Relaxed structures from a DFT study of N on O's site next to Zr on La's site in La2O3 (P-3m1); at a 4-fold site of O

They can include metastable forms, forms that only their symmetry keeps from distorting, and reference structures, such as a clean host or a free molecule. Many lattices were held, and may come from another functional. Learned potentials proposed many of the starting structures, and made any amorphous part.

A supercell with the defect (27 La, 1 N, 41 O and 1 Zr atoms), relaxed in r2SCAN:
70
Lattice="9.8381 -3.408 0 1.9676 -10.224 -6.127 -1.9676 10.224 -6.127" pbc="T T T"
O 9.812 -3.4 -12.239
La 7.872 -4.554 -10.717
La 1.973 -1.142 -10.713
La 5.902 -1.142 -10.718
La 0.01 2.263 -10.722
O 9.85 -5.676 -10.061
O 3.929 -2.28 -10.071
O 7.88 -2.277 -10.072
O 1.974 1.123 -10.071
O 5.92 1.138 -10.095
O 5.873 -7.973 -8.311
O 9.811 -7.954 -8.29
O 7.858 -4.566 -8.275
O 3.957 -4.548 -8.289
O 1.972 -1.136 -8.263
O 5.895 -1.149 -8.294
O 0.021 2.296 -8.29
O 3.928 2.298 -8.306
O 7.877 2.321 -8.334
La 3.938 4.559 -7.655
La 7.862 -9.113 -7.636
La 1.959 -5.677 -7.638
La 5.9 -5.698 -7.643
La 9.86 -5.674 -7.574
La 3.918 -2.265 -7.582
La 7.893 -2.273 -7.636
La 1.974 1.119 -7.578
La 5.894 1.131 -7.646
La -0.008 4.565 -7.644
O 9.833 -10.243 -6.158
O 1.96 -3.571 -6.209
O 9.712 -3.323 -6.198
O 4.075 0.096 -6.205
O 5.928 -10.231 -6.11
O 3.93 -6.812 -6.097
O 7.893 -6.806 -6.086
O 5.873 -3.388 -6.062
O 7.872 0.01 -6.117
O 1.976 3.384 -6.092
O 5.894 3.408 -6.101
O 0.001 6.785 -6.108
O 3.951 6.8 -6.134
La 5.907 -7.945 -4.599
La 9.857 -7.94 -4.639
La 3.912 -4.543 -4.644
La 7.871 -4.515 -4.647
La 5.879 -1.118 -4.644
La -0.011 2.25 -4.637
La 3.948 2.249 -4.638
La 7.873 2.272 -4.592
La 1.968 5.666 -4.594
O 10.023 -5.563 -4.08
O 3.734 -2.159 -4.078
Zr 1.96 -1.133 -4.149
O 1.971 0.915 -4.07
O 1.958 -5.679 -3.956
O 5.901 -5.658 -3.975
O 7.855 -2.257 -3.964
O -0.001 4.528 -3.953
O 3.936 4.52 -3.951
O 5.9 1.129 -3.941
O 7.895 -4.563 -2.215
O 3.938 -4.515 -2.202
O 5.873 -1.169 -2.206
N 1.963 -1.139 -2.179
O 0.031 2.234 -2.208
La 9.832 -5.678 -1.462
La 3.935 -2.275 -1.461
La 7.876 -2.275 -1.519
La 1.962 1.131 -1.46

A supercell with the defect (27 La, 1 N, 41 O and 1 Zr atoms), relaxed in HSE06:
70
Lattice="9.8381 -3.408 0 1.9676 -10.224 -6.127 -1.9676 10.224 -6.127" pbc="T T T"
O 9.809 -3.398 -12.232
La 7.869 -4.553 -10.711
La 1.972 -1.142 -10.699
La 5.899 -1.136 -10.709
La 0.008 2.26 -10.713
O 9.85 -5.674 -10.059
O 3.925 -2.283 -10.069
O 7.876 -2.276 -10.075
O 1.976 1.121 -10.069
O 5.922 1.142 -10.097
O 5.872 -7.973 -8.307
O 9.809 -7.952 -8.298
O 7.852 -4.567 -8.285
O 3.959 -4.549 -8.296
O 5.889 -1.146 -8.304
O 0.02 2.295 -8.299
O 3.926 2.303 -8.318
O 7.88 2.325 -8.334
O 1.971 -1.135 -8.248
La 5.898 -5.699 -7.659
La 5.89 1.131 -7.654
La -0.012 4.566 -7.655
La 3.938 4.563 -7.67
La 7.863 -9.117 -7.644
La 1.956 -5.675 -7.644
La 9.849 -5.678 -7.589
La 3.925 -2.27 -7.599
La 7.893 -2.272 -7.647
La 1.974 1.131 -7.594
La 7.858 4.544 -7.587
O 9.829 -10.243 -6.165
O 1.957 -3.615 -6.212
O 9.662 -3.302 -6.199
O 4.109 0.128 -6.208
O 5.934 -10.231 -6.1
O 3.929 -6.814 -6.095
O 7.909 -6.79 -6.086
O 5.859 -3.376 -6.061
O 7.87 0.007 -6.118
O 1.975 3.362 -6.093
O 5.895 3.411 -6.101
O 0.003 6.773 -6.1
O 3.944 6.795 -6.139
La 5.909 -7.943 -4.592
La 9.862 -7.938 -4.632
La 3.906 -4.548 -4.641
La 7.87 -4.507 -4.642
La 5.876 -1.114 -4.638
La -0.018 2.243 -4.631
La 3.951 2.245 -4.634
La 7.875 2.269 -4.584
La 1.964 5.661 -4.586
O 10.03 -5.557 -4.068
O 3.724 -2.155 -4.071
Zr 1.96 -1.135 -4.103
O 1.969 0.903 -4.06
O 5.9 -5.655 -3.979
O 7.846 -2.253 -3.954
O -0.002 4.524 -3.952
O 3.934 4.517 -3.952
O 1.956 -5.683 -3.949
O 5.902 1.13 -3.934
O 7.895 -4.563 -2.216
O 3.935 -4.517 -2.204
O 5.867 -1.169 -2.205
N 1.963 -1.141 -2.151
O 0.031 2.228 -2.208
La 3.939 -2.281 -1.457
La 7.875 -2.273 -1.527
La 1.959 1.136 -1.458

A supercell with the defect (27 La, 1 N, 41 O and 1 Zr atoms), relaxed in PBEsol:
70
Lattice="9.8381 -3.408 0 1.9676 -10.224 -6.127 -1.9676 10.224 -6.127" pbc="T T T"
O 9.809 -3.399 -12.232
La 7.869 -4.552 -10.714
La 1.971 -1.141 -10.706
La 5.896 -1.136 -10.714
La 0.01 2.262 -10.719
O 9.848 -5.675 -10.058
O 3.923 -2.284 -10.066
O 7.877 -2.273 -10.078
O 1.977 1.122 -10.068
O 5.921 1.142 -10.095
O 5.878 -7.971 -8.307
O 9.806 -7.951 -8.306
O 7.853 -4.565 -8.29
O 3.957 -4.549 -8.299
O 1.97 -1.134 -8.258
O 5.887 -1.149 -8.31
O 0.022 2.297 -8.307
O 3.927 2.303 -8.323
O 7.878 2.322 -8.335
La 5.898 -5.698 -7.659
La 5.888 1.129 -7.653
La -0.015 4.566 -7.655
La 3.938 4.562 -7.667
La 7.865 -9.122 -7.645
La 1.951 -5.675 -7.644
La 9.848 -5.68 -7.594
La 3.923 -2.27 -7.604
La 7.896 -2.269 -7.648
La 1.976 1.132 -7.597
La 7.856 4.544 -7.586
O 9.828 -10.237 -6.174
O 1.946 -3.616 -6.219
O 9.662 -3.29 -6.202
O 4.113 0.128 -6.214
O 5.94 -10.234 -6.102
O 3.933 -6.813 -6.091
O 7.916 -6.782 -6.079
O 5.855 -3.375 -6.054
O 7.87 0 -6.118
O 1.978 3.353 -6.087
O 5.894 3.412 -6.098
O 0.001 6.77 -6.1
O 3.935 6.796 -6.141
La 5.91 -7.941 -4.596
La 9.859 -7.933 -4.632
La 3.908 -4.549 -4.641
La 7.869 -4.508 -4.641
La 5.878 -1.12 -4.639
La -0.016 2.243 -4.631
La 3.951 2.246 -4.633
La 7.872 2.268 -4.589
La 1.961 5.66 -4.589
O 3.729 -2.161 -4.055
Zr 1.961 -1.134 -4.102
O 5.9 -5.654 -3.973
O 10.023 -5.556 -4.049
O 1.972 0.91 -4.04
O -0.005 4.524 -3.95
O 1.954 -5.68 -3.949
O 7.85 -2.255 -3.948
O 5.901 1.126 -3.933
O 3.933 4.518 -3.948
O 7.891 -4.561 -2.214
O 3.934 -4.523 -2.205
O 5.871 -1.171 -2.208
O 0.031 2.229 -2.207
N 1.964 -1.141 -2.139
La 3.943 -2.284 -1.456
La 7.876 -2.271 -1.525
La 1.962 1.138 -1.457

A supercell with the defect (27 La, 1 N, 41 O and 1 Zr atoms), relaxed in RPBE:
70
Lattice="9.8381 -3.408 0 1.9676 -10.224 -6.127 -1.9676 10.224 -6.127" pbc="T T T"
O 9.816 -3.402 -12.244
La 7.874 -4.556 -10.718
La 1.974 -1.142 -10.714
La 5.903 -1.146 -10.719
La 0.013 2.263 -10.724
O 9.851 -5.675 -10.062
O 3.929 -2.281 -10.072
O 7.883 -2.278 -10.076
O 1.976 1.121 -10.072
O 5.919 1.134 -10.098
O 5.874 -7.973 -8.309
O 9.809 -7.954 -8.288
O 7.858 -4.566 -8.272
O 3.958 -4.549 -8.286
O 5.897 -1.152 -8.292
O 1.973 -1.136 -8.257
O 0.023 2.298 -8.289
O 3.929 2.3 -8.304
O 7.875 2.32 -8.332
La 3.938 4.561 -7.653
La 7.862 -9.115 -7.635
La 1.958 -5.675 -7.636
La 5.901 -5.699 -7.642
La 9.862 -5.674 -7.57
La 3.918 -2.265 -7.579
La 7.896 -2.273 -7.636
La 1.975 1.118 -7.575
La 5.893 1.129 -7.645
La -0.009 4.567 -7.643
O 9.831 -10.245 -6.16
O 1.959 -3.565 -6.212
O 9.717 -3.325 -6.199
O 4.071 0.095 -6.207
O 5.926 -10.235 -6.116
O 3.931 -6.813 -6.093
O 7.892 -6.807 -6.082
O 5.873 -3.389 -6.057
O 7.874 0.012 -6.117
O 1.976 3.386 -6.089
O 5.895 3.41 -6.098
O 0 6.789 -6.112
O 3.951 6.8 -6.132
La 5.906 -7.944 -4.6
La 9.853 -7.942 -4.639
La 3.913 -4.546 -4.645
La 7.868 -4.515 -4.647
La 5.883 -1.12 -4.645
La -0.011 2.254 -4.638
La 3.95 2.251 -4.639
La 7.871 2.273 -4.594
La 1.969 5.665 -4.595
Zr 1.96 -1.133 -4.156
O 10.017 -5.566 -4.083
O 3.738 -2.161 -4.082
O 1.971 0.921 -4.073
O 1.957 -5.679 -3.959
O 5.9 -5.658 -3.976
O 7.857 -2.256 -3.965
O -0.001 4.532 -3.955
O 3.937 4.521 -3.952
O 5.9 1.128 -3.944
O 7.894 -4.562 -2.212
O 3.937 -4.516 -2.2
O 5.874 -1.171 -2.206
N 1.963 -1.139 -2.179
O 0.032 2.237 -2.206
La 9.835 -5.676 -1.465
La 3.932 -2.273 -1.463
La 7.878 -2.273 -1.517
La 1.962 1.128 -1.462
